| compound | space group | functional | X-ray absorption cross section at the first maximum of the boron K edge from the Bethe–Salpeter equation [Mb] |
|---|---|---|---|
| tetragonal lithium metaborate (LiBO<sub>2</sub>) | I-42d, No. 122 | the Bethe-Salpeter equation for an X-ray absorption spectrum (on r²SCAN's bands) | 17.8 |
| monoclinic tetrafluorodiborane (B<sub>2</sub>F<sub>4</sub>) | P2<sub>1</sub>/c, No. 14 | the Bethe-Salpeter equation for an X-ray absorption spectrum (on r²SCAN's bands) | 8.90 |